First-principles data

Formula; Symmetry; Case; Theory; Remark; Result
surface reaction cyclo[CH(SiH3)CHCHCHCH]* → (C5H5)* + SiH3* over the Si-terminated (10-12) plane of TaSi2; -; -; rev-vdW-DF2; "not checked against measurements; an adsorbed state has a lower form, perhaps behind a barrier"; surface reaction energy ΔE, each adsorbate in its own cell -0.55 eV
InP; F-43m; in shear on (111) along [11-2], other stresses relaxed; r2SCAN; -; "separation of the indium–phosphorus neighbours most extended by the load when sheared to 38.5% strain 2.631 angstrom; separation of the indium–phosphorus neighbours most extended by the load when sheared to 42% strain 2.640 angstrom; separation of the indium–phosphorus neighbours most extended by the load when sheared to 45.5% strain 2.649 angstrom"
CH3CH(OH)CH2NCH2* dissociation to CH3CH(O)CH2NCH2* + H* on Ni-terminated δ-Ni2Si(100) (cell axes ordered b < a < c); -; -; rev-vdW-DF2; this method missed its lab check; "activation barrier relative to the adsorbed reactant 0.80 eV; transition-state level on the energy profile, with the gas-phase reactant as zero -1.09 eV"
beta-Si3N4; P63/m; vacancy of Si, net spin 0 μB at charge -2 and 1 μB at charge -3; r2SCAN; "a lower electronic state was found; one vibration describes it poorly; such barriers missed their lab check, and real ones can be far lower"; classical barrier to electron trapping by the defect in charge state -2, from configuration-coordinate curves 0.01 eV
α-Al2O3; R-3c; interstitial Si; r²SCAN with HSE06 band edges; "a lower state may be missing; an unsure finite-size correction; the host's gap may be too narrow"; "charge-state transition level (4+/3+) referenced to the VBM 4.00 eV; charge-state transition level (4+/3+) under the CBM 4.11 eV; charge-state transition level (3+/2+) referenced to the VBM 4.67 eV; charge-state transition level (3+/2+) under the CBM 3.44 eV"
an isolated pair of neutral Rb and La atoms; -; lowest electronic state found, spin-unrestricted; scalar-relativistic r²SCAN; spin-contaminated, so the true ground state's may differ; net number of unpaired spins at a separation of 3.25 Å 2
the reaction cyclo[CH2CH2CH2CH2CH2]* → cyclo[CH2CH2CH2CH2CH]* + H* on Ir(211); -; -; optB88-vdW//rev-vdW-DF2; the same calculation in rev-vdW-DF2 missed its lab check; "activation barrier relative to the adsorbed reactant 0.48 eV; transition-state level on the energy profile, with the gas-phase reactant as zero -0.33 eV"
WSi2; -; surface step with line direction [1-11] on the (110) plane, C11b structure, unreconstructed, one layer high, from the vicinal (3 2 -1) surface with terraces 9.8 Å wide, third lowest-energy edge termination in PBEsol at midway chemical potentials, whose least coordinated atom is W with 5 neighbours, with 1 fewer Si atom per period than the crystal and its terraces would have; RPBE on rescaled PBEsol geometries; the same calculation in r2SCAN+rVV10 missed its lab check; "step energy per repeat unit at the midpoint of the pure-element chemical potential limits 1634 meV; step line energy at the midpoint of the chemical potential range bounded by the pure elements 358.0 meV/Å; E_step per period (W-rich, μ_W = μ of pure W) 1403 meV; E_step per period (Si-rich, μ_Si = μ of pure Si) 1865 meV"